formula, space group, system, functional, remark, result, experiment
GeSb2Se2Te2, R-3m, "As substituting for Se, 1 in 8", PET-OMat-S (machine-learned potential), -, substitution energy 0.60 eV, -
Pt3Se4Te2(010) surface, No. 12, 7.7 Å slab, DFT (LDA), doubtful: it includes the strain energy of another functional's geometry, surface energy 1.01 J/m², -
monoclinic caustic soda(010) surface, No. 11, 6.7 Å slab, HSE06@PBE, -, electron affinity 1.30 eV, -
HfWN2, No. 187, "substitutional carbon impurity at the nitrogen site, 1 out of 18", rev-vdW-DF2, -, density of states within about 0.4 eV of the Fermi level 0.145 states/eV per atom, -
FeCo4, I4/mmm, -, EAM (force field), -, bulk modulus 163 GPa, -
Cs3BrI2(100) surface, No. 65, 6.3 Å slab, PW91, -, calculated smallest direct gap 3.275 eV, -
zinc-blende tin monocarbide, -, -, r2SCAN+D3(BJ), doubtful: it includes the strain energy of another functional's geometry, formation energy 0.67 eV per atom, -
BiSbSeTe2, No. 160, "sheet, layer number N = 1", DFT (LDA), -, calculated band gap 0.75 eV, -
In2AlP3(10-10) surface, No. 164, 13.0 Å slab, DFT-PBE, -, density of states within about 0.2 eV of the Fermi level 0.259 states/eV per atom, -
NaScZn4N4, P2/m, "(100) surface, 5.8 Å film", PBE0, -, ionization potential 4.43 eV, -
ordered Mg0.5Cd0.5Se(11-20) surface, No. 156, 6.5 Å slab, AM05, -, ionization potential 5.99 eV, -
ThRu2B2(001) surface, No. 70, 5.0 Å slab, DFT-r2SCAN, -, mean distance to the nearest neighbour 2.163 Å; distance between the film's outermost nuclei 4.402 Å; shortest distance between two atoms 1.969 Å, -
luzonite AlGa3As4, P-43m, -, DFT-HSE06, -, calculated band gap 1.70 eV, "Ga0.75Al0.25As (alloy, F-43m): band gap = 1.81 eV (film, 300 K, direct, reflectivity)"
B3 zinc(II) oxide, -, "substitutional sulfur impurity at the oxygen site, 1 out of 16", HSE06@PBE, -, calculated widest gap near the Fermi level 2.241 eV; calculated gap between filled and empty levels 2.241 eV, "undoped ZnO (zinc blende, F-43m): band gap = 3.27 eV"
CsKCd2Cl6, No. 225, -, DFT (LDA), doubtful: it includes the strain energy of another functional's geometry, formation energy -1.61 eV per atom, -
MnAu2(110) surface, No. 139, 7.1 Å slab, DFT-PBEsol, -, density of states within about 0.2 eV of the Fermi level 0.519 states/eV per atom; spin polarisation near the Fermi level -30.13 %; largest spin moment on one atom 3.889 μB, -